Simulation summary

crystal; symmetry; case; functional; remark; result
electron-impact fragmentation of Hf(OH)3 gas into the positive ion Hf(OH)2⁺ and the negative ion OH⁻; -; -; CCSD(T)//ωB97X-D3(BJ); not checked against measurements; 0 K thermochemical threshold energy 10.29 eV
gaseous FeCp(SiH3)(CO)⁺; -; doublet, rearranged, cation of: carbonyl(cyclopentadienyl)(silyl)iron; PBE0-D3(BJ)//ωB97X-D3(BJ); a ground state's spin is unsure; E_elec(S = 3/2) − E_elec(S = 1/2) 0.15 eV
In-Ga-Zn oxide (amorphous, 2:2:1 metal atomic ratio); -; Ga atom (bonded to 4 O at 1.84 to 1.87 Å), quenched sample no. 4, free of defects; r²SCAN; "such values missed their lab check; a learned potential made the glass"; "⁷¹Ga quadrupolar coupling constant C_Q -9.9 MHz; electric-field-gradient (EFG) asymmetry η 0.57"
In-Ga-Zn oxide (amorphous, 5:1:3 metal atomic ratio); -; "O atom (bonded to 2 In and 2 Zn; 3.01 Å from the defect) at interstitial H (charge -1; as a hydroxyl; nearest metals Zn at 2.4 Å, Ga at 2.5 Å, In at 2.6 Å, In at 2.7 Å and In at 2.8 Å)"; LAK on r²SCAN geometries; "such values missed their lab check; a learned potential made the glass; metals trap two of the electrons, and in HSE06 such forms are almost never as stable as charge +1"; ¹⁷O quadrupole coupling C_Q (eQV_zz/h) 1.47 MHz
In3AlAs4; P-43m; Zr on Al's site, an ordered alloy; r²SCAN+rVV10; -; net atomic charge of Zr from Bader analysis, defect charge state +1 1.81 e
low-density amorphous InGaZnO4 (5.24 g/cm³); -; "O atom (bonded to 3 In; 3.59 Å from the defect) at an O vacancy holding two H (charge +2; as one H on metal and a hydroxyl; the missing O was bonded to 2 Ga and 1 Zn; nearest metals Ga at 1.8 Å, Zn at 2.0 Å, Ga at 2.7 Å, Zn at 3.1 Å and Zn at 3.6 Å)"; LAK on r²SCAN geometries; "such values missed their lab check; a learned potential made the glass"; ¹⁷O quadrupole coupling C_Q (eQV_zz/h) 5.07 MHz
gaseous CoCp(CO); -; name: carbonyl(cyclopentadienyl)cobalt; CCSD(T)//ωB97X-D3(BJ); not checked against measurements; "vertical electron affinity 0.51 eV; electron affinity E(optimized neutral) − E(optimized anion) 1.08 eV; anion VDE 1.58 eV"
the gas-phase reaction AlI → Al + I; -; -; a collision-limit estimate on ωB97M-V//PBE0-D3(BJ) with Lindemann falloff; not checked against measurements; lg(k_upper / s⁻¹) at 300 °C, 100 Pa of N2 -25.2
non-crystalline Si2N2O with functional groups at areal densities of 1.7 nm⁻² (NH2), 3.4 nm⁻² (OH) and 3.4 nm⁻² (NH); -; etch step (*NH)2(*O)SiF + HF(g) + H2O(g) → (*NH)(*O)SiF2 + *NH2 + H2O(g) (HF breaking the Si-N back bond, with H2O as the proton's relay), cleaving the 1.71 Å bond of the Si initially bound to F, O, N and N at 1.59, 1.64, 1.69 and 1.71 Å, respectively, 1.18 nm² slab cell; rev-vdW-DF2//r²SCAN+rVV10; "not checked against measurements; one patch of a glass that a learned potential made; one site of one small amorphous model; the surface is metastable, as it has a lower form"; energy of co-adsorption of both molecules prior to reaction (exothermic negative) -1.13 eV
reaction Ru(acac)2(CO)2* → Ru(acac)2(CO)* + CO* on Ru(0001) precovered with 5.0 H per nm²; -; 1.59 nm² cell, acac: acetylacetonate; rev-vdW-DF2; "this method missed its lab check on clean surfaces' barriers; the search may have missed a lower arrangement of the layer; any barrier to entering the layer is left out"; transition-state energy relative to the gas-phase reactant -2.61 eV
one Pd atom on free-standing monolayer 1T-HfSe2 with one Se vacancy in the upper face; -; where it lands from above; r²SCAN+rVV10; -; "QTAIM charge of Pd -0.84 e; Hirshfeld moment on Pd 0.00 μB; total spin moment of the cell 0 μB; closest Pd–Hf distance 2.65 Å"
interstitial O at the asymmetric 52.2° grain boundary (3 -4 0)/(2 -11 10) (Σ75) in bcc Mo; -; site ranked 2 of 142 from the most stable by a learned potential, 0.67 solute atoms per nm²; PBEsol + Landauer transport; the same calculation in r2SCAN missed its lab check on pure metals' clean boundaries; "RA_doped − RA_clean 0.014 fΩ m²; resistance-area product 0.920 fΩ m²; 1 − T̄ for electrons incident from the (3 -4 0) grain (T̄ = mean transmission probability) 53.2 %; 1 − T̄ for electrons incident from the (2 -11 10) grain (T̄ = mean transmission probability) 52.5 %; area-normalized Landauer conductance 0.5738 ×10¹⁵ S/m²"
In-Ga-Zn oxide (amorphous, 1:3:6 metal atomic ratio); -; "O atom (bonded to 2 Ga and 2 Zn; to 2 Ga and 1 Zn without the defect; 3.43 Å from the defect) at an O vacancy (charge +2; the missing O was bonded to 1 Ga and 3 Zn; nearest metals Zn at 2.0 Å, Zn at 2.5 Å, Zn at 2.7 Å, Ga at 2.8 Å and Ga at 3.1 Å)"; LAK on r²SCAN geometries; "such values missed their lab check; a learned potential made the glass; includes a lasting rearrangement of the glass"; ¹⁷O quadrupole coupling C_Q (eQV_zz/h) 3.46 MHz
OH-terminated α-cristobalite SiO2(101) (4.9 single silanols/nm²); -; etch step (*O)3SiF + HF(g) → (*O)2SiF2 + *OH (HF breaking the Si-O back bond, with a neighbouring group of the surface as the proton's relay), 1.63 nm^2 surface supercell; r²SCAN+rVV10; -; "d(Si–F) of the new bond in the product 1.58 Å; length of the new O-H bond in the product (shorter of two) 0.96 Å; length of the new O-H bond in the product (longer of two) 0.96 Å"
fluorinated α-Al2O3(0001), with 15.3 F per nm²; -; reaction Al* + 3 F* + 3 H(Me2amd)(g) → Al vacancy + Al(Me2amd)3(g) + 3 HF(g) (Me2amd = N,N'-dimethylacetamidinate) at a top Al atom (originally bonded to 3 O and 3 F), 1.37 nm² cell; HSE06-D3(BJ)//r²SCAN+rVV10; r2SCAN+rVV10 missed its lab check on which materials etch; overall energy of reaction per atom etched 5.33 eV
Au2Be; I4/mmm; r2SCAN structure; LAK + Boltzmann transport with a constant relaxation time; "the same calculation in r2SCAN missed its lab check on Hall coefficients for a constant mean free path; the mean Hall coefficient's sign depends on the scattering that is assumed"; "low-field Hall coefficient R0 for H ∥ a at T = 295 K -0.550 ×10⁻¹⁰ m³/C; ordinary weak-field Hall coefficient at 295 K with the field along the c axis (negative for electron-like carriers) -0.015 ×10⁻¹⁰ m³/C; orientation-averaged normal Hall coefficient at 295 K (low field, negative for n-type conduction) -0.372 ×10⁻¹⁰ m³/C"
reaction 1/2 [RhCl(PF3)2]2(g) + 1/3 AlH3(N(CH3)3)(g) → Rh(s) + 1/3 AlCl3(g) + 1/3 N(CH3)3(g) + 2 PF3(g) + 1/2 H2(g); -; -; ωB97M-V with measured sublimation enthalpies; this method missed its lab check; ΔHr at 298 K -0.43 eV
protolytic equilibrium [WO2(C3H3O4)(OH)(H2O)] ⇌ [WO2(C3H2O4)(OH)(H2O)]⁻ + H⁺ in aqueous medium; -; ligand, in any protonation state: malonate; ωB97M-V/SMD//B3LYP-D4 with no outer waters and a literature proton hydration energy; "this method missed its lab check; the method's mean absolute error on like measurements is 4.1 log units"; "pK_a at 25 °C -3.7; ΔrG° at 25 °C -21.0 kJ/mol"
Y/Al co-doped SrTiO3 perovskite (1 Y replacing Sr and 1 Al replacing Ti per 8 f.u.); -; single SQS, zero stress, space group P1, pseudocubic axes with a ≤ b ≤ c; LDA; not checked against measurements; "lattice constant a 3.821 Å; cell parameter along the b axis 3.831 Å; c-axis lattice constant 3.836 Å; unit-cell volume per formula unit (V/Z) 56.16 Å^3; avg. ∠M–X–M (X = anion linking MX₆ octahedra) 165.2 deg; largest cell-angle deviation Δθ_max from 90° 0.1 deg"
β-Si3N4; P63/m; B on Si's site next to O on N's site, charge -1, spin 1/2, on the N site with 3 Si at a mean 1.74 Å, about C1 symmetry, nucleus: B with 3 N at 1.52 to 1.55 Å and 1 Si at 2.27 Å, part of the defect and with the most spin; r²SCAN on HSE06 geometries; "this charge is never the stable one; in a test radical the isotropic part was over 25% off the all-electron value"; "isotropic ¹¹B hyperfine coupling constant 111 MHz; A_dip(¹¹B) (A∥ = A_iso + 2A_dip) 38.4 MHz"
In-Ga-Zn oxide (amorphous, 2:1:2 metal atomic ratio); -; O atom (neighbours Zn at 1.94 Å (which has 4 O), Zn at 2.05 Å (4 O), In at 2.15 Å (6 O), In at 2.21 Å (5 O)), undefected host, quenched structure no. 4, broadening width 1 eV, energies corrected to reproduce the experimental peak in ZnO; r²SCAN with a full core hole; "such values missed their lab check; a learned potential made the glass"; "O K-edge absorption threshold (taken at a cross-section of 0.25 Mb) 531.76 eV; center of mass of the O K-edge XAS spectrum between 528 and 548 eV 538.45 eV; O K-edge XANES peak energy (peak 1 of 2) 533.4 eV; E_peak (O K-edge XAS, 2nd of 2 peaks) 536.2 eV"
gas-phase reaction Si(OCH3)3(CH2CH2CH3) + SiH3OH → Si(OCH3)2(OSiH3)(CH2CH2CH3) + CH3OH; -; "second reactant: a molecular model of a lone silanol, in its smallest model; surface modeled: silica"; ωB97M-V//ωB97X-D3(BJ); -; "Eckart tunneling coefficient of the highest-lying transition state at 100 °C 1.5; Eckart tunneling coefficient of the highest-lying transition state at 200 °C 1.3; Eckart tunneling coefficient of the highest-lying transition state at 300 °C 1.2; Eckart tunneling coefficient of the highest-lying transition state at 400 °C 1.1"
thermal ALD of NiAl on Al/Ni-terminated NiAl(110) from NiCp(NO), then Al(CH3CH(CH2)CH3)3; -; doses: 10 Pa for 2 s then 100 Pa for 10 s, with 5 s purges; a mean-field microkinetic model on optB88-vdW//rev-vdW-DF2 (worse than guessing on published processes); "this model missed its lab check; the model has no sink for the precursor's carbon, so any that stays limits growth; no growth of NiAl, with solid C favoured; that may be false, as this functional puts deposition too far uphill"; "net Al deposition per ALD cycle at 200 °C 0.00 atoms/nm²; net Ni deposition per ALD cycle at 200 °C 0.00 atoms/nm²"
wurtzite GaN; P63mc; Mg on Ga's site next to a vacancy of Ga, charge -1, spin 3/2, about C1 symmetry, nucleus: Ga with 4 N at 1.93 to 1.95 Å, 3.85 Å from the atom with the most spin; PBEsol on HSE06 geometries; the isotropic part lacks core polarization; "⁶⁹Ga isotropic hyperfine coupling -26.6 MHz; b(⁶⁹Ga) (axial hf term, A∥ = a + 2b) -0.67 MHz"